With HSE06, we obtain for C on O's site next to Y on Al's site in alpha-Al2O3 [R-3c] (charge 0, spin 1, about C1 symmetry, nucleus: Y with 5 O at 2.06 to 2.33 Å and 1 C at 2.35 Å, part of the defect, 2.35 Å from the atom with the most spin) (remark: the isotropic part lacks core polarization) a ⁸⁹Y hyperfine A-tensor eigenvalue of smallest magnitude of -26.6 MHz, a ⁸⁹Y principal hyperfine coupling constant (intermediate in magnitude) of -26.9 MHz and a largest-magnitude principal value of the ⁸⁹Y hyperfine tensor of -41.6 MHz.
With rev-vdW-DF2, we obtain for Al(CH3)3 on CH3O-covered, Al-terminated Al3Ta(110) (CH3O coverage 8.6 nm⁻²) (surface cell area 1.4 nm²) (remark: this method missed its lab check on clean surfaces; an adsorbed state may be short-lived; the layer has a lower arrangement that the search missed) an energy of adsorption (negative = exothermic) of -0.46 eV.
Calculations on a surface Ga atom (bonded to 3 N, and to N of the adsorbate; level with the adsorbate-free surface's top heavy atom; Ga-N 1.92 to 1.96 Å, Ga-adsorbate N 1.96 Å) beside intact adsorbed Sn(NMe2)4 on clean GaN(10-10) slab (surface coverage 1.01 nm⁻²) with PBEsol ΔSCF on r2SCAN+rVV10 geometries (remark: its lab check passed, but had no case like this; its calibration, in a metal, may not carry over) yield a binding energy E_b of the gallium 2p3/2 level with respect to the vacuum level of the surface without adsorbates (calibrated to one measured line) of 1121.85 eV.
Calculations on B_i migration in cobalt disilicide [Fm-3m] (B substituting for Co and displacing it when at rest, top saddle along the 3D diffusion path, B bonded to 2 Co and 3 Si, host Si shifted off ideal lattice positions) with r2SCAN yield a ħω of B (softer of two modes perpendicular to the path, fixed host) of 56 meV and an upper local-mode energy ħω_⊥ of boron transverse to the path (frozen host) of 113 meV.